formula & case & theory & remark & result \\
\hline
pristine MgO(100) & ordered monolayer of the phosphonic acid C10H6F17O3P (R-PO(OH)2 → RPO3H* + H*, R = 1H,1H,2H,2H-perfluorodecyl, H* on a surface anion) & optB88-vdW on rev-vdW-DF2 geometries & this kind of calculation missed its lab check; at one density or more, protons moved, so the layer isn't quite the equation's product; at one density or more, the molecules pull a cation off the surface, and may etch it & packing density with the lowest energy per molecule (out of 2.84, 3.25 and 3.79) 3.79 molecules/nm² \\
clean platinum (111) surface & ordered monolayer of the amine C18H39N (R-NH2 → RNH2*, R = octadecyl) & r²SCAN+rVV10 on rev-vdW-DF2 geometries & this kind of calculation missed its lab check & packing density with the lowest energy per molecule (out of 3.75, 4.28 and 5) 3.75 molecules/nm² \\
clean tantalum (110) surface & ordered monolayer of the sulfonic acid C4H10O3S (R-SO3H → RSO3* + ½ H2, R = butyl) & BEEF-vdW on rev-vdW-DF2 geometries & this kind of calculation missed its lab check & packing density with the lowest energy per molecule (out of 3.72, 4.35 and 5.21) 4.35 molecules/nm² \\
bare GaN(10-10) & ordered monolayer of the phosphonic acid C2H7O3P (R-PO(OH)2 → RPO3H* + H*, R = ethyl, H* on a surface anion) & BEEF-vdW on rev-vdW-DF2 geometries & this kind of calculation missed its lab check; at one density or more, protons moved, so the layer isn't quite the equation's product & packing density with the lowest energy per molecule (out of 2.43, 3.04 and 4.06) 3.04 molecules/nm² \\
bare ZnO(10-10) in the wurtzite structure & ordered monolayer of the amine C18H39N (R-NH2 → RNH2*, R = octadecyl) & r²SCAN+rVV10 on rev-vdW-DF2 geometries & this kind of calculation missed its lab check & packing density with the lowest energy per molecule (out of 2.98, 3.98 and 4.47) 2.98 molecules/nm² \\